With LDA, we obtain for FeCo2Ni (space group P4/mmm) (remark: doubtful: it includes the strain energy of another functional's geometry) a formation enthalpy of 0.0 eV/atom.
With LDA, we obtain for Tl2ClI (space group Amm2) a formation enthalpy of -1.1 eV/atom.
With SevenNet-l3i5 (machine-learned potential), we obtain for Hf2CoNi3Si4 (space group C222) a formation enthalpy of -0.8 eV/atom.
With SevenNet-l3i5 (machine-learned potential), we obtain for Ni9Sn2Sb (space group I4/mmm) a formation enthalpy of -0.2 eV/atom.